Simulation summary

formula  space group  system  functional  remark  highest spin moment of any atom [Bohr magnetons]
Eu₃B₂O₆  #167  -  GGA-PBEsol  -  6.719
Zn₁₅AlCd₈S₂₄  #156  -  r²SCAN+D3(BJ)  doubtful: the moment doesn't fit the electron count, so bands are partly filled on this k-mesh  0.026
VRbBr₃  -  (10-10)-oriented film, ~13 Å thick, outermost Rb replaced by Cs  BEEF-vdW  -  2.642
LiCrGe2O6  C2/c  (001) surface, 10.2 Å film  r2SCAN meta-GGA  -  2.502
Li2CaHfF8  I-4  neutral F vacancy (next to 1 Li), 24-atom cell  vdW-DF  doubtful: differences from other cells or methods may come from unequal k-meshes, smearings or other settings  0.356
Eu₂PI(11-20) slab  #166  slab thickness = 4.3 Å  HSE06 hybrid DFT  -  6.917
cobalt(II) hexafluoroantimonate  #2  isolated sheet, number of layers: 1  r2SCAN meta-GGA  -  2.711
tantalum pentoxide  #59  substitutional Cr on the Ta site, 12.5% Cr substitution  r²SCAN+rVV10  doubtful: differences from other cells or methods may come from unequal k-meshes, smearings or other settings  0.943
barium disilicide  #62  substitutional Mo on the Si site (site 1 of 3), substitution level 1/16  M06-SX  -  1.535
WZrMn₂O₈(010) slab  #65  slab thickness = 7.0 Å  r2SCAN meta-GGA  not the ground state  3.450
MoY₆O₁₂  #148  substitutional Hf on the Y site, substitution level 1/12  r²SCAN+D3(BJ)  doubtful: differences from other cells or methods may come from unequal k-meshes, smearings or other settings  0.598
uranium nitride chloride  #129  -  HISS  -  1.593